Computed values

PuFeSrN3 (No. 11)
functional: r²SCAN
electron effective mass: 7.70 m_e